Computed values

Task: estimate the HSE06 result for the niobium–magnesium complex (Nb<sub>Zr</sub>–Mg<sub>Zr</sub>) in m-zirconia (lowest-energy configuration for each charge state) (remark: the pair may not be bound; not checked against measurements).
Answer: transition level above valence band (-2/-3) 4.89 eV, pressure coefficient of the transition level's height above the valence band (-2/-3) 24 meV/GPa and pressure coefficient of the transition level's depth below the conduction band (-2/-3) -28 meV/GPa

Q: What does HSE06 give for the yttrium–scandium complex (Y<sub>Hf</sub>–Sc<sub>Hf</sub>) in baddeleyite-type hafnium oxide (lowest-energy configuration for each charge state) (remark: the pair may not be bound; its two charges lie on unlike sites or axes; not checked against measurements)?
A: The transition level above valence band (0/-2) is 1.18 eV, the pressure coefficient of the transition level's height above the valence band (0/-2) is 1 meV/GPa and the pressure coefficient of the transition level's depth below the conduction band (0/-2) is -1 meV/GPa.